First-principles data

Crystal, Symmetry, Method, Remark, Highest Γ-point phonon frequency [cm-1]
monoclinic SnP2S6, "C2, monoclinic", r2SCAN+rVV10, without LO-TO splitting, 606
rhombohedral SnCuHoCl6, "R-3, rhombohedral", r²SCAN, without LO-TO splitting, 301